DFT results

[DFT-r2SCAN] ordered Mg₀.₈Hg₀.₂S [R3m]: shear modulus of elasticity = 19 GPa, Young's modulus = 52 GPa
[DFT-r2SCAN] As1 Ge1 In2 [P4̄m2]: shear modulus of elasticity = 18 GPa, Young's modulus = 48 GPa
[DFT-r2SCAN] Al4 Cu1 Mg1 Ta1 Ti1 [Pmm2]: shear modulus of elasticity = 82.3 GPa, Young's modulus = 200 GPa
[DFT-r2SCAN] Sn1 V1 Zr1 [I4/mmm]: shear modulus of elasticity = 57.8 GPa, Young's modulus = 147 GPa
[r2SCAN+U] Cu2 Mg1 O4 Pt1 [P2/m]: shear modulus of elasticity = 47 GPa, Young's modulus = 128 GPa
[DFT-r2SCAN] Ca2 F1 Ga2 Ge1 In1 O12 Si2 [P2₁/m]: shear modulus of elasticity = 53 GPa, Young's modulus = 137 GPa
[r2SCAN+U] Cu3 Hf2 Na1 O6 [P6₃/mcm]: shear modulus of elasticity = 37 GPa, Young's modulus = 99 GPa
[DFT-r2SCAN] AlSi2C2N [R3m]: shear modulus of elasticity = 170 GPa, Young's modulus = 406 GPa